Calculated properties

zircon-type HfSiO<sub>4</sub>, Sb<sub>Hf</sub> center, most stable geometry for each charge state
functional: DD-r²SCAN
remark: not checked against measurements
lowest principal value of the elastic dipole (positive if it expands the crystal) (charge +1, Fermi level at the valence band top): -8.9 eV
middle principal value of the elastic dipole (positive if it expands the crystal) (charge +1, Fermi level at the valence band top): -8.9 eV
highest principal value of the elastic dipole (positive if it expands the crystal) (charge +1, Fermi level at the valence band top): -5.1 eV